| crystal | symmetry | theory | states at the Fermi level [per eV per atom] |
|---|---|---|---|
| MnZn3Ga | C2/c | r2SCAN meta-GGA | 0.37 |
| Mg3Zr5 | Cmmm | r2SCAN meta-GGA | 1.05 |
| orthorhombic Cu7Zn2Al2 | Imm2 | r2SCAN meta-GGA | 0.26 |
| monoclinic Mg3Ag4Zn2 | C2/m | r2SCAN meta-GGA | 0.24 |
| monoclinic Ca2MgRh2In3 | Cm | r2SCAN meta-GGA | 0.45 |
| CaLa3Cu4 | P4/mmm | r2SCAN meta-GGA | 0.79 |
| Y2Co3Al | P63/mmc | r2SCAN meta-GGA | 0.59 |
| rhombohedral La2MgNi16 | R3m | r2SCAN meta-GGA | 1.03 |